When an isolated slab with 6 metal-atom layers built from bulk ferroelectric Pca21 ZrO2 in the (010) orientation (polar axis: c, adsorbed H2O: 3 per face, cell area: 27 Å²) is calculated with PBEsol on r2SCAN+rVV10 geometries (remark: the same calculation in r2SCAN+rVV10 missed its lab check; the bare film is only metastable), the energy change from the bare film (per H2O taken up, negative if favorable) is -1.268 eV.
When an isolated slab with 4 metal-atom layers built from bulk ferroelectric Pca21 HfO2 in the (010) orientation (polar axis: c, adsorbed H2O: 2 per face, cell area: 26 Å²) is calculated with r2SCAN on r2SCAN+rVV10 geometries (remark: the same calculation in r2SCAN+rVV10 missed its lab check; the bare film is only metastable), the energy change from the bare film (per H2O taken up, negative if favorable) is -1.849 eV.